Simulation summary

a mean-field microkinetic model on RPBE//rev-vdW-DF2 (worse than guessing on published processes) run on thermal ALD of Mo on Mo(110) from MoH2(EtCp)2, then NH3, then H2, doses: 10 Pa for 2 s then 100 Pa for 10 s then 100 Pa for 10 s, with 5 s purges (remark: this model missed its lab check; the precursor already loosens a ligand as it lands; the model has no sink for the precursor's carbon, so any that stays limits growth; no growth of Mo, with solid Mo2C favoured; that may be false, as this functional puts deposition too far uphill; the precursor alone deposits more if its residues can form a compound; a gap in growth may be false, as a full layer can jam in the model) finished: net Mo atom uptake per ALD cycle at 300 °C = 0.00 atoms/nm²
a mean-field microkinetic model on rev-vdW-DF2 (worse than guessing on published processes) run on MoSi2 film grown by thermal ALD from sequential Mo(CO)6 and Si3H8 exposures, in that order, on Si-terminated tetragonal-phase MoSi2(112), doses: 10 Pa for 2 s then 100 Pa for 10 s, with 5 s purges (remark: this model missed its lab check; the model has no sink for the precursor's carbon, so any that stays limits growth; saturation is unsure, as dense layers rebuild the surface; no growth of MoSi2; that may be false, as this functional puts deposition too far uphill) finished: net Mo atom uptake per ALD cycle at 100 °C = 0.00 atoms/nm², net Si atom uptake per ALD cycle at 100 °C = 0.00 atoms/nm², net Mo atom uptake per ALD cycle at 200 °C = 0.00 atoms/nm², net Si atom uptake per ALD cycle at 200 °C = 0.00 atoms/nm²
a mean-field microkinetic model on rev-vdW-DF2 (worse than guessing on published processes) run on thermal ALD of Mo3Si on Si-terminated Mo3Si(110) from MoH2Cp2, then SiH3N(CH3)2, doses: 10 Pa for 2 s then 100 Pa for 10 s, with 5 s purges (remark: this model missed its lab check; growth from the precursor alone may be false; the model has no sink for the precursor's carbon, so any that stays limits growth; no growth of Mo3Si, with solid C favoured; that may be false, as this functional puts deposition too far uphill) finished: net Mo atom uptake per ALD cycle at 200 °C = 0.00 atoms/nm², net Si atom uptake per ALD cycle at 200 °C = 0.00 atoms/nm², net Mo atom uptake per ALD cycle at 300 °C = 0.00 atoms/nm², net Si atom uptake per ALD cycle at 300 °C = 0.00 atoms/nm², net Mo atom uptake per ALD cycle at 400 °C = 0.00 atoms/nm², net Si atom uptake per ALD cycle at 400 °C = 0.00 atoms/nm²